Computed values

compound; space group; functional; computed bandgap energy [eV]
CoVAsO₆; P4₂nm, #102; PBE; 0.25
LaTi2Ge2; I4/mmm; r2SCAN+rVV10; 0.00
Cs₂AgFeBr₆; Fm-3m, #225; r2SCAN+U; 0.83
TlPO4; Cmcm; HSE06; 2.57
Li3Al2(PO4)3; C2; HSE06; 6.69
Ba₃H₅Cl; R3m, #160; r2SCAN+rVV10; 1.29
TlTaF₆; R-3m, #166; HSE06; 6.90
LiV₂O₄; P2₁, #4; r2SCAN+U; 0.26